{"formula": "diffusion of the Al vacancy along the Σ5 (310)[001] symmetric tilt grain boundary in CsCl-type NiAl", "xc": "r2SCAN", "remark": "not checked against measurements", "energy of the defect at the boundary minus that of the same defect in bulk NiAl [eV]": -0.81}